Computed values

* CuFeSb in P4/nmm, tetragonal, neutral copper monovacancy (VCu), Cu-rich conditions: r2SCAN unrelaxed E<sub>form</sub> 0.35 eV, ΔM<sub>net</sub> 0.0 μB
* C4H14Br4N2Pb in P-1, (001) surface, ending in 2 Br over 2 Pb, 2 Br, 2 H, 2 H and N, from the bulk band edges: r2SCAN+rVV10 ionisation energy 6.2 eV
* BiF<sub>3</sub> in Pnma, orthorhombic, (011) surface plane, F termination above Bi, from the bulk band edges: r2SCAN electron affinity χ 2.3 eV
* MgHgO2 in R-3m, (01-12) surface, ending in O over MgHg: r2SCAN directionally averaged tensile surface stress 0.0 N/m